Simulation summary

[r²SCAN with semicore states] amorphous InGaZnO4 of low density (4.75 g/cm³), O atom (bonded to 3 In at 2.09 to 2.14 Å), defect-free, quenched sample 8 (remark: such values missed their lab check; a learned potential made the glass): C_Q(¹⁷O) = 5.51 MHz